DFT results

Crystal	Space group	Theory	Remark	Result
ThBa3Se7	Imm2	r²SCAN + SOC	The undoped crystal's own electrons and holes change the coefficient by 10 μV/K or more up to 10¹⁹ per cm³ at 900 K, and the second set's often at heavier doping and lower temperature too. Those values hang on the gap, and on giving electrons and holes the same relaxation time. r2SCAN usually makes a gap too narrow. HSE06 gives these bands a gap of 1.72 eV	intrinsic carrier concentration at 600 K 2.9e+15 per cm³; intrinsic carrier concentration at 900 K 2.5e+17 per cm³
Bi2Te3	C2/m	r²SCAN + SOC	The undoped crystal's own electrons and holes change the coefficient by 10 μV/K or more up to 10¹⁹ per cm³ at 300 K, up to 10²⁰ at 600 K and up to 10²⁰ at 900 K, and the second set's often at heavier doping and lower temperature too. Those values, of which some even have their sign reversed, hang on the gap, and on giving electrons and holes the same relaxation time. r2SCAN usually makes a gap too narrow. HSE06 gives these bands a gap of 0.13 eV	intrinsic carrier concentration at 300 K 3.4e+18 per cm³; intrinsic carrier concentration at 600 K 2.2e+19 per cm³; intrinsic carrier concentration at 900 K 6.1e+19 per cm³